Calculated properties

- β-Si3N4(0001) with 6.0 NH2 and 6.0 NH per nm², band of the bend of NH bonded to two Si (2 modes per cell) at the reacting site before the step N-H* + SiH2I2 → N-SiH2I* + HI, 1.5 nm² cell: rev-vdW-DF2 (remark: such values missed their lab check in r2SCAN+rVV10) harmonic wavenumber (intensity-weighted mean) 1185 cm-1
- sapphire (alumina), N(O)-F(O) pair, charge 0, C1 symmetry, local vibrational mode: the only one: RPBE at r2SCAN's lattice (remark: its lab check passed, but had no case like this) harmonic wavenumber 930 cm-1